Within RPBE//rev-vdW-DF2, the reaction SiF* → F* + Si* on Si-terminated C49-TiSi2(021) (axes a < c < b) (remark: the surface itself rearranges) is found to have an activation barrier from the adsorbed reactant of 1.37 eV.
Within transition-state theory on rev-vdW-DF2//r2SCAN+rVV10, the reaction Ru(EtCp)2 → C14H17Ru* + H* (by C-H scission, and then H2O leaves to the gas; Ru(EtCp)2 = bis(ethylcyclopentadienyl)ruthenium) at a full inhibitor layer of acetylacetone (enol) (bound by Hacac + OH* → C5H7O2* + H2O; 2.8 per nm²), less one molecule per cell, on Cu2O(100) with 5.6 bridging OH per nm² (a model of copper's native oxide) (1.43 nm² cell, gas at 10 Pa) (remark: not checked against measurements; with estimated vibrations) is found to have a Arrhenius activation energy of the reaction from the adsorbed state (250 °C) of 1.41 eV, a log10 of the rate constant of the reaction from the adsorbed state in s⁻¹ (250 °C) of -0.1, a log10 of the reverse rate constant in s⁻¹ (250 °C) of 5.3 and a log10 of the reaction probability per collision (250 °C) of -12.0.
Within r2SCAN, an O atom (bonded to 3 In and 1 Zn at 2.01 to 2.35 Å) in amorphous In-Zn mixed oxide with a molar In-to-Zn ratio of 5:1 (defect-free, melt-quenched sample 1) (remark: such values missed their lab check; a learned potential made the glass) is found to have a quadrupole coupling C_Q of ¹⁷O of -1.83 MHz and a field-gradient asymmetry η of 0.42.
Within r2SCAN+rVV10, the reaction Al-O + HF → Al-F + H-O of one molecule with one Al-O bond in Al2O3 glass (one bond chosen for a low-lying TS, d(Al–O) = 1.85 Å, ∠Al–O–Al = 92° and 145° from this bond, 5 O on the attacked Al, 3 Al on the leaving O) (remark: a learned potential made the glass; the attacked bond doesn't fully break) is found to have a zero-point correction to the transition-state energy (relative to the free gas and the empty glass) of 0.03 eV and a zero-point correction to the reaction energy (from the free gas and the empty glass) of 0.11 eV.
Within ωB97M-V without VV10//ωB97X-D3(BJ), gaseous InMe(hfac) (name: (hexafluoroacetylacetonato)(methyl)indium) (remark: not checked against measurements) is found to have a mean static electronic polarizability of 19.4 Å³.
Within HSE06 on r2SCAN geometries, an O atom (bonded to 1 Ga and 3 Zn; 2.89 Å from the defect) at interstitial H (charge -1; as H on metal; nearest metals Ga at 1.5 Å, In at 2.3 Å, Zn at 2.5 Å, Zn at 2.5 Å and Zn at 3.1 Å) in amorphous oxide with a metal composition of In:Ga:Zn = 1:1:4 (remark: such values missed their lab check; a learned potential made the glass; usually not the lowest form at this charge; includes a lasting rearrangement of the glass) is found to have a quadrupole coupling C_Q of ¹⁷O of -3.36 MHz.
Within rev-vdW-DF2, the formation of SiCl3* and Me-amd* from SiCl3N(C(CH3)(NCH3))(CH3)* on the Ni-terminated (100) facet of δ-Ni2Si (indexed with b < a < c) (Me-amd: N,N'-dimethylacetamidinate) (remark: this method missed its lab check; a lower, chelated state may have been missed; DFT didn't follow the whole path; further bonds break past the saddle) is found to have an activation barrier from the adsorbed reactant of 0.34 eV.
Within RPBE//rev-vdW-DF2, the surface reaction NH3* → NH2* + H* on the Si-terminated IrSi(011) surface (axes b < a < c) (remark: not checked against measurements) is found to have a reaction energy (each species adsorbed separately) of 0.01 eV.
Within LAK + Boltzmann transport with a constant relaxation time, MgNi6Si6 (space group #191) (crystal structure from r2SCAN) (remark: the same calculation in r2SCAN missed its lab check on Hall coefficients for a constant mean free path; a component's sign depends on the scattering that is assumed; so anisotropic that a polycrystal's value can lie far from the mean) is found to have an ordinary weak-field Hall coefficient at 295 K (negative if electron-like) (field along a) of -1.51 ×10⁻¹⁰ m³/C, an ordinary weak-field Hall coefficient at 295 K (negative if electron-like) (field along c) of 1.02 ×10⁻¹⁰ m³/C and an ordinary weak-field Hall coefficient at 295 K (negative if electron-like) (averaged over directions) of -0.665 ×10⁻¹⁰ m³/C.
Within binary-encounter-Bethe (BEB) theory on Hartree-Fock orbitals with an ωB97M-V threshold, gaseous SiF3(SMe) (name: trifluoro(methanethiolato)silane) (remark: not checked against measurements) is found to have a total electron-impact ionization cross section at 100 eV of 10.4 Å², a total electron-impact ionization cross section at 200 eV of 8.86 Å², a total electron-impact ionization cross section at 500 eV of 5.51 Å² and a total electron-impact ionization cross section at 1000 eV of 3.43 Å².
Within transition-state theory on rev-vdW-DF2//r2SCAN+rVV10, the reaction NMe3 → C3H8N* + H* (by C-H scission; NMe3 = trimethylamine) on clean Ru(0001) (lateral cell area 1.01 nm², under 10 Pa of gas) (remark: this method missed its lab check on sticking probabilities) is found to have a Arrhenius activation energy of the reaction from the adsorbed state (250 °C) of 0.52 eV, a log10 of the rate constant of the reaction from the adsorbed state in s⁻¹ (250 °C) of 7.9, a log10 of the reverse rate constant in s⁻¹ (250 °C) of 3.7 and a log10 of the reaction probability per collision (250 °C) of 0.0.
A surface Al atom (bonded to 6 Ni and 4 Al, and to Mg of the adsorbate; 0.1 Å below the adsorbate-free surface's top heavy atom) beside intact adsorbed MgCp2 on bare NiAl(110) (coverage 1.08 per nm²) was studied in r2SCAN ΔSCF on r2SCAN+rVV10 geometries (remark: its lab check passed, but had no case like this; partly dissociated, with a bond stretched by over 18%; its calibration, in a metal, may not carry over), where its core-level Al 2p3/2 binding energy (from the Fermi level, calibrated to one measured line) equals 72.28 eV.
HfCl4 adsorbed on amorphous SiO2 slab bearing 4.1 surface Si-CH3 groups per nm² (supercell area of 1.45 nm²) was studied in optB88-vdW//r2SCAN+rVV10 (remark: not checked against measurements; one patch of a glass that a learned potential made; the slab may have a lower form), where its molecular adsorption energy (negative if bound) equals -0.99 eV.
thermal ALD of RuSi on Ru/Si-terminated CsCl-type RuSi(110) from RuCp2, then SiH2Cl2 (doses: 10 Pa for 2 s then 100 Pa for 10 s, with 5 s purges) was studied in a mean-field microkinetic model on rev-vdW-DF2 (worse than guessing on published processes) (remark: this model missed its lab check; growth from the precursor alone may be false; the model has no sink for the precursor's carbon, so any that stays limits growth; some by-products' volatility is assumed; self-limited growth, off the film's composition), where its net Ru growth per cycle (400 °C) equals 1.4 atoms/nm² and its net Si growth per cycle (400 °C) equals 2.2 atoms/nm².
Within scalar-relativistic r2SCAN, an isolated pair of neutral Na and Cd atoms (lowest electronic state found, spin-unrestricted) is found to have an expectation value of S² (1.8 Å apart) of 0.76, an expectation value of S² (2 Å apart) of 0.76, an expectation value of S² (2.2 Å apart) of 0.76, an expectation value of S² (2.4 Å apart) of 0.76, an expectation value of S² (2.6 Å apart) of 0.76 and an expectation value of S² (2.8 Å apart) of 0.76.
A complex of a substitutional Ge impurity and an interstitial C atom in diamond cubic Si (space group #227) (charge -1, spin 1/2, about Cs symmetry, nucleus: Si with 4 Si at 2.32 to 2.36 Å, 3.69 Å from the atom with the most spin, mean of 2 alike) was studied in PBEsol on HSE06 geometries (remark: the isotropic part lacks core polarization), where its isotropic ²⁹Si hyperfine coupling a equals -13.8 MHz and its axial ²⁹Si hyperfine coupling b (A∥ = a + 2b) equals -2.29 MHz.
Within transition-state theory on optB88-vdW//r2SCAN+rVV10, the reaction O-H* + HfCp2Me2 → O-Hf(C5H5)Me2* + CpH (HfCp2Me2 = bis(cyclopentadienyl)dimethylhafnium) on amorphous MoO3 with 4.1 × 10¹⁴ OH/cm² (model of Mo native oxide) (lateral cell area 1.46 nm², under 10 Pa of gas) (remark: r2SCAN+rVV10 missed its lab check on sticking probabilities; an upper limit; from a constrained structure, not a true saddle; one patch of a glass that a learned potential made; with estimated vibrations) is found to have a log10 of the rate constant of the reaction from the adsorbed state in s⁻¹ (250 °C) of 3.7.
the formation of the NiH⁺/I⁻ ion pair in electron collisions with free NiHI molecules was studied in ωB97M-V//ωB97X-D3(BJ) (remark: not checked against measurements), where its thermochemical threshold energy at 0 K equals 7.76 eV.
MoO2Cl2 adsorbed on a full inhibitor layer of 3-hexyne (bound by hexyne + H* → C6H11*; 2.5 per nm²) on amorphous HfO2 with 6.7 OH per nm² (1.19 nm² cell) was studied in transition-state theory on optB88-vdW//r2SCAN+rVV10 (remark: not checked against measurements; one patch of a glass that a learned potential made; with estimated vibrations), where its log10 of the rate constant of molecular desorption in s⁻¹ (250 °C) equals 12.9.
an adlayer of CoCp on Al/Co-terminated CoAl(110) (A = 0.91 nm²) was studied in rev-vdW-DF2 (remark: the program warned about an electronic state), where its work function (2.2 per nm²) equals 4.30 eV and its mean Bader charge per adsorbate (2.2 per nm²) equals -0.50 e.
Within r2SCAN+rVV10, w-ZnO:Sr with Sr at 33.3% of cation sites (unstressed single-domain crystal, disorder represented by a single Zn32Sr16O48 quasirandom cell) (remark: this method missed its lab check; linear only in small strains) is found to have a piezoelectric constant d33,f of a clamped film (along c) of 9.29 pm/V.
gaseous c-C4F6⁻ (doublet, anion of: hexafluorocyclobutene) was studied in ωB97X-D3(BJ), where its shortest C-F bond length equals 1.379 Å, its longest C-F bond length equals 1.387 Å, its shortest C-C bond length equals 1.418 Å and its longest C-C bond length equals 1.551 Å.
BHCl → BCl + H (gas phase) was studied in PBE0-D3(BJ)//ωB97X-D3(BJ) (remark: not checked against measurements), where its bond dissociation energy at 0 K equals 2.88 eV.
Within a collision-limit estimate on CCSD(T)//PBE0-D3(BJ), the gas-phase reaction RhCl(CO)2 → RhCl(CO) + CO (remark: not checked against measurements; spin-orbit coupling is treated only roughly) is found to have a log10 of an upper bound on the high-pressure rate constant in s⁻¹ (200 °C) of -4.2, a log10 of an upper bound on the high-pressure rate constant in s⁻¹ (300 °C) of -0.5 and a log10 of an upper bound on the high-pressure rate constant in s⁻¹ (400 °C) of 2.1.